Calculated properties

- Hf3 S2 Se2 Te2 (C2/m, #12), nanosheet, 2-layer slab: LDA work function 5.25 eV